Calculated properties

compound, space group, theory, result
GaMgF5, "P2_12_12_1, No. 19", r2SCAN, "rms displacement at 298 K (F, a) 0.099 Å; rms displacement at 298 K (F, b) 0.099 Å; rms displacement at 298 K (F, c) 0.100 Å"
BaSiN2, "Cmce, No. 64", r2SCAN, "rms displacement at 298 K (N, a) 0.081 Å; rms displacement at 298 K (N, b) 0.092 Å; rms displacement at 298 K (N, c) 0.082 Å"
Sr2Ni(BO3)2, C2/m, r2SCAN+U, "rms displacement at 298 K (B, a) 0.070 Å; rms displacement at 298 K (B, b) 0.069 Å; rms displacement at 298 K (B, c) 0.078 Å; rms displacement at 298 K (O, a) 0.079 Å; rms displacement at 298 K (O, b) 0.078 Å; rms displacement at 298 K (O, c) 0.103 Å"
Zr2SeS3, "Pmn2_1, No. 31", r2SCAN+rVV10, "rms displacement at 298 K (Zr, a) 0.080 Å; rms displacement at 298 K (Zr, b) 0.084 Å; rms displacement at 298 K (Zr, c) 0.129 Å; rms displacement at 298 K (Se, a) 0.088 Å; rms displacement at 298 K (Se, b) 0.095 Å; rms displacement at 298 K (Se, c) 0.093 Å"
GeIrSe, "P2_1, No. 4", r2SCAN, "rms displacement at 298 K (Ge, a) 0.064 Å; rms displacement at 298 K (Ge, b) 0.063 Å; rms displacement at 298 K (Ge, c) 0.064 Å; rms displacement at 298 K (Ir, a) 0.054 Å; rms displacement at 298 K (Ir, b) 0.053 Å; rms displacement at 298 K (Ir, c) 0.053 Å"
Zr3Sr2O8, "C2/m, No. 12", r2SCAN, "rms displacement at 298 K (O, a) 0.085 Å; rms displacement at 298 K (O, b) 0.083 Å; rms displacement at 298 K (O, c) 0.084 Å"
TiHf3Ba4O12, "Amm2, No. 38", r2SCAN, "rms displacement at 298 K (Ti, a) 0.055 Å; rms displacement at 298 K (Ti, b) 0.076 Å; rms displacement at 298 K (Ti, c) 0.067 Å; rms displacement at 298 K (O, a) 0.087 Å; rms displacement at 298 K (O, b) 0.089 Å; rms displacement at 298 K (O, c) 0.089 Å"
PuCsTeO6, "Imma, No. 74", r2SCAN, "rms displacement at 298 K (Cs, a) 0.165 Å; rms displacement at 298 K (Cs, b) 0.192 Å; rms displacement at 298 K (Cs, c) 0.195 Å; rms displacement at 298 K (Pu, a) 0.065 Å; rms displacement at 298 K (Pu, b) 0.061 Å; rms displacement at 298 K (Pu, c) 0.064 Å"
GaC4N2H4Cl3, C2/c, r2SCAN+rVV10, "rms displacement at 298 K (N, a) 0.146 Å; rms displacement at 298 K (N, b) 0.166 Å; rms displacement at 298 K (N, c) 0.148 Å; rms displacement at 298 K (H, a) 0.271 Å; rms displacement at 298 K (H, b) 0.232 Å; rms displacement at 298 K (H, c) 0.233 Å"
InHfTaO6, P-31c, r2SCAN, "rms displacement at 298 K (O, c) 0.076 Å; rms displacement at 298 K (O, perpendicular to c) 0.073 Å"
W2NdRbO8, "C2/c, No. 15", r2SCAN, "rms displacement at 298 K (Rb, a) 0.114 Å; rms displacement at 298 K (Rb, b) 0.112 Å; rms displacement at 298 K (Rb, c) 0.111 Å; rms displacement at 298 K (Nd, a) 0.073 Å; rms displacement at 298 K (Nd, b) 0.064 Å; rms displacement at 298 K (Nd, c) 0.069 Å"
Al3Sr3Ge2SbO14, "P321, No. 150", r2SCAN, "rms displacement at 298 K (Sr, c) 0.083 Å; rms displacement at 298 K (Sr, perpendicular to c) 0.084 Å; rms displacement at 298 K (Al, c) 0.068 Å; rms displacement at 298 K (Al, perpendicular to c) 0.074 Å; rms displacement at 298 K (Ge, c) 0.069 Å; rms displacement at 298 K (Ge, perpendicular to c) 0.072 Å"
potassium beryllium phosphate, "Pna2_1, No. 33", r2SCAN, "rms displacement at 298 K (K, a) 0.116 Å; rms displacement at 298 K (K, b) 0.140 Å; rms displacement at 298 K (K, c) 0.132 Å; rms displacement at 298 K (Be, a) 0.087 Å; rms displacement at 298 K (Be, b) 0.084 Å; rms displacement at 298 K (Be, c) 0.080 Å"
GaMn, "R-3m, No. 166", r2SCAN, "rms displacement at 298 K (Mn, c) 0.078 Å; rms displacement at 298 K (Mn, perpendicular to c) 0.079 Å; rms displacement at 298 K (Ga, c) 0.099 Å; rms displacement at 298 K (Ga, perpendicular to c) 0.099 Å"
Al8Fe4Hf, "I4/mmm, No. 139", r2SCAN, "rms displacement at 298 K (Hf, c) 0.067 Å; rms displacement at 298 K (Hf, perpendicular to c) 0.076 Å; rms displacement at 298 K (Fe, c) 0.060 Å; rms displacement at 298 K (Fe, perpendicular to c) 0.062 Å; rms displacement at 298 K (Al, c) 0.075 Å; rms displacement at 298 K (Al, perpendicular to c) 0.071 Å"
barium arsenate, "R-3m, No. 166", r2SCAN, "rms displacement at 298 K (Ba, c) 0.081 Å; rms displacement at 298 K (Ba, perpendicular to c) 0.106 Å; rms displacement at 298 K (As, c) 0.074 Å; rms displacement at 298 K (As, perpendicular to c) 0.079 Å; rms displacement at 298 K (O, c) 0.103 Å; rms displacement at 298 K (O, perpendicular to c) 0.124 Å"